Calculated properties

crystal & symmetry & system & functional & calculated largest E$_{g}$ near the Fermi energy [eV] & calculated HOMO-LUMO energy gap ΔE$_{HL}$ [eV] \\
\hline
In2Ga5Sb7 & Cm & Te substituting for Sb (site 1 of 7), 7.14% Te & HSE & 0.326 & 0.000 \\
monoclinic ordered Cd$_{0.4}$Zn$_{0.6}$S$_{0.6}$Se$_{0.4}$ & Cm, no. 8 & neutral vacancy on the sulfur sublattice (V$_\text{S}$) (next to 1 Cd and 3 Zn), 30-atom host supercell & HSE & 1.970 & 1.970 \\
rhombohedral Ac$_{2}$SH$_{4}$ & R-3m, no. 166 & bromine-on-sulfur substitution (Br$_\text{S}$), 1 out of 7 & GGA-PBEsol & 2.412 & 0.000 \\
trigonal BaRuSbO$_{6}$ & P312, no. 149 & neutral native barium interstitial (Ba$_\text{i}$), 27-atom host supercell & MS-B86bl & 1.445 & 0.145 \\